DFT results

Calculations on orthorhombic Ca2Cu3O5 (space group Cmmm) (at a temperature of 300 K) with r2SCAN yield a frequency below which heat is carried in 100 nm grains (50%) of 130 cm-1 and a frequency below which heat is carried in 100 nm grains (90%) of 267 cm-1. With r2SCAN+U, we obtain for triclinic BaFe2(PO4)2 (space group P1) (at a temperature of 300 K) a median speed (heat carriers along the worst direction) of 1.7 km/s and a median lifetime (heat carriers along the worst direction) of 7.5 ps.